Computed values

Fe2Rh3 (I4/mmm) by r2SCAN → incompressibility 219 GPa
Tl5BiS4 (C2/m) by r2SCAN+rVV10 → incompressibility 27 GPa
SrScZn2 (P4/mmm) by r2SCAN → incompressibility 48 GPa
Ca6CoN5 (P6_3/mcm) by r2SCAN → incompressibility 83 GPa
Y3MoO6 (R-3) by r2SCAN+U → incompressibility 159 GPa
KCu4AsS4 (P21) by r2SCAN → incompressibility 47 GPa
La6Sb4O12Se3 (Fd-3m) by r2SCAN → incompressibility 89 GPa
YSc7 (Immm) by r2SCAN → incompressibility 52 GPa